Calculated properties

C incorporated on the P sublattice in ordered Ga0.25Al0.75P0.5Sb0.5 in No. 115 (substitution level 1/8) was studied in PET-OMat-S (machine-learned potential), where its substitution energy equals 2.06 eV.

Ga incorporated on the Sn sublattice (site 3 of 3) in PtSe8Sn3 in No. 10 (substitution level 1/6) was studied in PBE+D3(BJ), where its substitution energy equals 0.20 eV.

Ge incorporated on the In sublattice (site 3 of 3) in ordered In1.5Ga0.5O3 in No. 146 (substitution level 1/12) was studied in DFT (PBE), where its substitution energy equals 0.62 eV.

Nb incorporated on the Mo sublattice in ordered W0.5Mo0.5S2 in No. 187 (substitution level 1/4) was studied in PET-OMat-S (machine-learned potential) (remark: doubtful: it includes the strain energy of another functional's geometry), where its substitution energy equals -0.41 eV.

Sn incorporated on the Zr sublattice in ZrCl3 (zirconium trichloride) in No. 193 (substitution level 1/6) was studied in MACE-MPA-0 (machine-learned potential) (remark: doubtful: it includes the strain energy of another functional's geometry), where its substitution energy equals 1.98 eV.

Within SevenNet-0 (machine-learned potential), Mn incorporated on the Mo sublattice in GeMoSi in No. 107 (substitution level 1/9) is found to have a substitution energy of 1.12 eV.

Cd incorporated on the Sc sublattice (site 1 of 2) in GaIn3N6Sc2 in No. 99 (substitution level 1/8) was studied in PET-OMat-S (machine-learned potential), where its substitution energy equals 5.29 eV.

Pb incorporated on the Sn sublattice (8-fold site) in shandite-type Ni3S2Sn2 in No. 166 (substitution level 1/8) was studied in PET-OMat-S (machine-learned potential), where its substitution energy equals 0.25 eV.

Within DFT (PBEsol), Ge incorporated on the Ga sublattice (site 3 of 3) in ordered Ga1.5Al0.5O3 in No. 146 (substitution level 1/12) is found to have a substitution energy of 2.59 eV.

Within DFT-LDA, O incorporated on the N sublattice (site 2 of 4) in AlN6Sc5 in No. 10 (substitution level 1/12) (remark: doubtful: it includes the strain energy of another functional's geometry) is found to have a substitution energy of -3.18 eV.

Zn substituting for Mg in MgF2 in Imma (1 in 8) was studied in MACE-MPA-0 (machine-learned potential), where its substitution energy equals 3.62 eV.

Bi substituting for S (site 1 of 4) in NbMoS4 in Cm (1 in 24) was studied in r²SCAN+rVV10, where its substitution energy equals 2.05 eV.

Within AM05, Mo substituting for Re in TiReSi in P31m (1 in 9) (remark: doubtful: it includes the strain energy of another functional's geometry) is found to have a substitution energy of 0.44 eV.

Within DFT (r2SCAN), Sn incorporated on the In sublattice in ordered Zn0.5Cd0.5In2O4 in No. 119 (substitution level 1/8) (remark: doubtful) is found to have a substitution energy of 0.69 eV.

Cl substituting for S (site 2 of 2) in BiNb2SbS4 in P-3m1 (1 in 16) was studied in SevenNet-l3i5 (machine-learned potential), where its substitution energy equals 0.20 eV.

Within DFT (r2SCAN), Bi incorporated on the Ti sublattice in trirutile lithium hexafluorotitanate (substitution level 1/4) is found to have a substitution energy of 8.22 eV.

Co incorporated on the Ni sublattice in NiPd in No. 166 (substitution level 1/16) was studied in SCAN (remark: doubtful: it includes the strain energy of another functional's geometry), where its substitution energy equals 0.18 eV.

N incorporated on the C sublattice (site 4 of 5) in ordered Sn0.2Si0.8C in No. 160 (substitution level 1/15) was studied in DFT (PBEsol), where its substitution energy equals -0.36 eV.

Ag incorporated on the Sr sublattice in cubic strontium fluoride (substitution level 1/8) was studied in SevenNet-l3i5 (machine-learned potential), where its substitution energy equals 9.13 eV.

Within vdW-DF-C09, O incorporated on the N sublattice (site 2 of 5) in Ga6N5P in No. 156 (substitution level 1/15) (remark: doubtful: it includes the strain energy of another functional's geometry) is found to have a substitution energy of -0.53 eV.

Sc incorporated on the In sublattice in Al2Ga3InN6 in No. 115 (substitution level 1/4) was studied in DFT (PBE), where its substitution energy equals -3.53 eV.

Within PET-OMat-S (machine-learned potential), Ta incorporated on the Hf sublattice in CHfN2Nb2 in No. 164 (substitution level 1/4) is found to have a substitution energy of 1.88 eV.

Co incorporated on the Ni sublattice in C15 HfNi2 (substitution level 1/16) was studied in SevenNet-l3i5 (machine-learned potential), where its substitution energy equals 0.07 eV.

Br incorporated on the S sublattice (site 2 of 2) in ordered PbS0.75Se0.25 in No. 166 (substitution level 1/12) was studied in MACE-MPA-0 (machine-learned potential), where its substitution energy equals -0.23 eV.

Al incorporated on the Si sublattice (next to 2 Ge, 3 Mo, 3 Si and 2 W) in Ge2MoSi4W2 in No. 8 (substitution level 1/12) was studied in DFT (PBEsol), where its substitution energy equals 0.20 eV.

Al substituting for Ir in IrO2 in P42/mnm (1 in 8) was studied in PET-OMat-S (machine-learned potential), where its substitution energy equals -5.46 eV.

Within DFT (PBEsol), O incorporated on the F sublattice in CaCrF4 in No. 140 (substitution level 1/16) is found to have a substitution energy of 0.83 eV.

Within DFT-LDA, Sn substituting for Si (next to 5 Si, 1 Ta and 4 W) in TaW3Si8 in Cmmm (1 in 24) (remark: doubtful: it includes the strain energy of another functional's geometry) is found to have a substitution energy of 2.25 eV.

Within SevenNet-l3i5 (machine-learned potential), C substituting for N (next to 1 Ge and 3 Zn) in ZnGeN2 in R3m (under -0.8% of biaxial strain in the (0001) plane (on the ordered crystal's own axes), 1 in 14) is found to have a substitution energy of 3.21 eV.

Sb incorporated on the Si sublattice (6-fold site) in NbReSi in No. 157 (substitution level 1/9) was studied in optB88-vdW (remark: doubtful: it includes the strain energy of another functional's geometry), where its substitution energy equals 3.08 eV.

Bi incorporated on the Ge sublattice (6-fold site) in Ge3N8Si2Zr in No. 44 (substitution level 1/6) was studied in DFT-LDA (remark: doubtful: it includes the strain energy of another functional's geometry), where its substitution energy equals 5.05 eV.

B substituting for Si in stishovite (SiO2) in P42/mnm (1 in 8) was studied in DFT (PBEsol), where its substitution energy equals 5.14 eV.